Calculated properties

gaseous Rh(hfac)(C2H4)2, name: bis(ethylene)(hexafluoroacetylacetonato)rhodium by ωB97M-V//ωB97X-D3(BJ) -> C 2p share of the extra electron's orbital in the relaxed anion 60 %, O 2p share of the extra electron's orbital in the relaxed anion 30 %, F 2p share of the extra electron's orbital in the relaxed anion 4 %, share of the extra electron's orbital in the relaxed anion that lies outside the free atoms' occupied shells 4 %, root-mean-square radius of the extra electron's orbital in the relaxed anion 2.0 Å
the reaction CHNH* → CH* + NH* on Cu(111) by optB88-vdW//rev-vdW-DF2 (remark: the same calculation in rev-vdW-DF2 missed its lab check) -> activation barrier from the adsorbed reactant 1.56 eV
monoclinic ZrO2(001) film on an amorphous SiO2 substrate, Zr atom (bonded to 7 O at 2.07 to 2.35 Å; 6.3 Å into the monoclinic ZrO2 from the interface) in a stack by HSE06 (remark: one small model of the interface) -> intrinsic-atomic-orbital (IAO) charge of Zr (ground state) 1.60 e
CO adsorbed on bare anatase TiO2(101), coverage 0.86 per nm², intact by HSE06-D3//r2SCAN+rVV10 -> adsorption energy (negative if bound) -0.49 eV
sp²-bonded amorphous BN, one NH3 molecule, diffusion bottleneck in one simulation cell, ring of 8 B + 8 N, center 1.71 Å from the nearest unperturbed host atom, closest contact d(H–B) = 1.95 Å by PBE0-D3(BJ) on r2SCAN+rVV10 geometries (remark: not checked against measurements; the glass is a bond-switching model; for the intact gas, which may also react with the glass; a lower path may be missing) -> barrier to permeation (highest point of the easiest path through the glass, relative to the free gas) 2.34 eV, barrier to diffusion (highest point of the easiest path through the glass, relative to the lowest site) 5.44 eV
C40 VSi2 in P6222 by rev-vdW-DF2 -> shortest Si-Si distance 2.479 Å, shortest Si-V distance 2.502 Å, shortest V-V distance 3.113 Å
amorphous Ga-Zn-O with Ga:Zn = 1:1, Zn atom (neighbours O at 1.93, 1.97, 1.97 and 2.18 Å; nearest metal Ga at 2.92 Å; 3.25 Å from the defect) at an O vacancy (charge +1; the missing O was bonded to 2 Ga and 1 Zn; nearest metals Zn at 1.9 Å, Ga at 2.1 Å, Ga at 2.3 Å, Ga at 3.2 Å and Zn at 3.2 Å) by LAK on r2SCAN geometries (remark: a learned potential made the glass; it may ionize in a larger cell; this form is never the stable one in HSE06) -> net s spin on the atom (in its PAW sphere) 0.005 electrons, net p spin on the atom (in its PAW sphere) 0.003 electrons, net d spin on the atom (in its PAW sphere) 0.004 electrons
tetragonal-phase (P4mm) BaTiO3(001) with RuO2-terminated SrRuO3(001) top and bottom contacts shorted together, film: 17 cation layers, termination: BaO, biaxial strain: -1%, electrodes: SrRuO3 (cubic perovskite) strained to the film, model: abrupt single-domain by r2SCAN+rVV10 (remark: not checked against measurements; sensitive to spin; a band edge is near the Fermi level in r2SCAN+rVV10, so carriers may spill into the film) -> out-of-plane electric field in the film (negative if it opposes the polarization) -3.0 MV/cm